First-principles data

Hf2ZrMo in P4/mmm by r²SCAN → Hf 5d contribution to N(E_F) in states per eV per Hf atom 0.93, Zr 4d contribution to N(E_F) in states per eV per Zr atom 1.77, Mo 4d contribution to N(E_F) in states per eV per Mo atom 1.57
Rb2Li2HfSe4 in C2/m by r2SCAN+rVV10 → formation enthalpy -1.5 eV per atom
MgRhTe in F-43m by r²SCAN → wavelength of the dip in reflectivity 700 nm, reflectivity at the dip 22 %
Ga2AlTe3 in C2/m by r2SCAN+rVV10 → number of electrons in occupied 5p states per Te atom 4.2, normalized first moment of the occupied Te 5p projected density of states about the VBM -2.67 eV
Sc4BiPSe2 in P2/m by r²SCAN → 450 nm reflectance 34 %, 550 nm reflectance 34 %, 633 nm reflectance 35 %, 650 nm reflectance 35 %
LaPd5In2 in Immm by r²SCAN → product of resistivity and electron mean free path along the least favourable axis 30.4 ×10⁻¹⁶ Ω m²
CoNi2Pt9 in P4/mmm by r2SCAN + spin-orbit coupling → magnetocrystalline anisotropy energy per unit volume 1.37 MJ/m³, E_MAE 0.49 meV per magnetic atom, μ₀H_a 7.7 T, magnetic hardness parameter √(K/(μ₀M_s²)) 2.95, theoretical limit of the magnetic energy product (BH)_max 39 kJ/m³, total spin magnetisation (μ₀M_spin) 0.44 T
TiIrPtAl in I-4m2 by r²SCAN → single-crystal elastic constant C11 328 GPa, single-crystal elastic constant C12 212 GPa, single-crystal elastic constant C13 160 GPa, single-crystal elastic constant C33 387 GPa, single-crystal elastic constant C44 96.9 GPa, single-crystal elastic constant C66 197 GPa